First-principles data

At the r2SCAN + dilute-defect thermodynamics level, a single additional Ti atom in pentatitanium trisilicide [P6<sub>3</sub>/mcm] (having taken the site of one Si, which it pushed off) (remark: not checked against measurements) shows an E<sub>f</sub>,eff (low T, stoichiometric composition) of 2.78 eV.
According to r2SCAN + dilute-defect thermodynamics, an added Hf atom in HfAl [Cmcm] (having taken the site of one Al, which it pushed off) (remark: not checked against measurements; may depend on the cell's size) has an E<sub>f</sub>,eff (low T, stoichiometric composition) of 4.15 eV.
At the r2SCAN + dilute-defect thermodynamics level, an added Si atom in CoSi [P213] (having taken the site of one Co, which it pushed off) (remark: not checked against measurements; may not be converged with the cell's size) shows an E<sub>f</sub>,eff (low T, stoichiometric composition) of 6.52 eV.